Computed values

DFT (r2SCAN) gives a C_O-Liᵢ pair in low quartz (silicon dioxide) (total magnetization (μB): 2 for q = +1, 1 for q = 0, metastable minimum for q = 0) (remark: the pair isn't bound at some charges; such values missed their lab check) a Franck–Condon relaxation energy in charge state +1 after a vertical transition from charge state 0 of 1.26 eV, a Huang-Rhys parameter for charge state +1, from the relaxed geometry of charge state 0 of 22, an energy of the effective phonon mode at charge +1, 1D configuration coordinate for the +1/0 transition of 48 meV, a Franck–Condon relaxation energy in charge state 0 after a vertical transition from charge state +1 of 1.32 eV, a Huang-Rhys parameter for charge state 0, from the relaxed geometry of charge state +1 of 22 and an energy of the effective phonon mode at charge 0, 1D configuration coordinate for the +1/0 transition of 51 meV. DFT (r2SCAN) gives Co_Ni at the Σ5(210)[001] STGB in NiAl (CsCl structure) (GB solute coverage = 1.36 atoms nm⁻²) (remark: the solute's site lies off the boundary plane) a min. Co-Al interatomic distance, d_min of 2.46 Å, a min. Co-Ni interatomic distance, d_min of 2.71 Å, a QTAIM (Bader) atomic charge of the Co solute of -1.72 e and a Δδ_n (normal expansion, relative to clean GB) of 0.01 Å. PBE0-D3(BJ)//ωB97X-D3(BJ) predicts that electron-impact cracking of NbCl₅(C₂H₄) gas to NbCl₄(C₂H₄)⁺ + Cl + 2e⁻ (remark: not checked against measurements) has a thermochemical onset at 0 K of 10.42 eV. RPBE//rev-vdW-DF2 predicts that the reaction H2O2* → 2 OH* on Ir(111) precovered with 7.8 CO per nm² (1.03 nm² cell) (remark: the layer rearranges into a higher form than its reference, and a lower one may exist) has a transition-state energy relative to the separately adsorbed products of 2.06 eV. HSE06 ΔSCF on r2SCAN+rVV10 geometries predicts that a surface N atom (bonded to 3 Ga, and to Ga of the adsorbate; 1.7 Å below the adsorbate-free surface's top heavy atom) beside the adsorbed product of the step N-H* + GaMe3 → N-GaMe2* + CH4 on GaN(10-10), with one NH2 on each top Ga and one H on each top N (coverage 1.01 per nm²) (remark: its lab check passed, but had no case like this; the product may have lower forms) has a N 1s BE (vs. E_vac of the adsorbate-free surface, one-point calibration to experiment) of 401.23 eV and a ΔBE(N 1s) vs. the substrate peak of 0.04 eV. harmonic transition-state theory on rev-vdW-DF2 gives the elementary step ScI₃* → ScI₂* + I* on Al₃Sc(111) (Al/Sc termination, C₂H₅ precoverage 5.2 nm⁻²) (surface cell area 1.16 nm²) (remark: this method missed its lab check on clean surfaces' barriers; the layer rearranges into a higher form than its reference, and a lower one may exist; getting through the layer probably has a higher barrier; only an estimate, as no saddle converged; may be too fast, as any rise to the separated fragments isn't counted) a log₁₀ of the forward rate constant k_f (s⁻¹) at 200 °C of 0.4, a log₁₀ of the forward rate constant k_f (s⁻¹) at 300 °C of 2.4, a log₁₀ of the forward rate constant k_f (s⁻¹) at 400 °C of 3.9 and a decadic logarithm of the reactive sticking coefficient at 300 °C in the absence of blocking by the layer of -3.7. DFT (r2SCAN) predicts that an additional O atom in a-Ru₅₀Ti₅₀ (in one cell, at the highest saddle of the easiest endless path, with nearby atoms Ti 1.92, Ti 2.00, Ti 2.02, Ru 2.11, Ru 2.19 Å away) (remark: a learned potential made the glass; no mode is imaginary here, as the unstable one also moves the host) has a lowest of the three O vibrational frequencies with host atoms fixed of 306 cm⁻¹, a rigid-host ν_vib(O) for the middle of the three modes of 405 cm⁻¹ and a wavenumber of the highest of three localised oxygen modes in a rigid host of 534 cm⁻¹. HSE06 ΔSCF on r2SCAN+rVV10 geometries gives a surface Si atom (bonded to 4 N, and to O of the adsorbate; 1.5 Å below the adsorbate-free surface's top heavy atom) beside reacted acetic acid (split into C2H3O2 (on Si) and H (on N)) on amorphous Si3N4 with 4.3 F and 4.3 NH per nm² (coverage 0.86 per nm²) (remark: its lab check passed, but had no case like this; one small patch, and a learned potential made the glass; the surface is metastable, as it has a lower form; other products may be lower) a Si 2p3/2 BE (vs. E_vac of the adsorbate-free surface, one-point calibration to experiment) of 107.49 eV and a ΔBE(Si 2p3/2) vs. the substrate peak of 0.40 eV.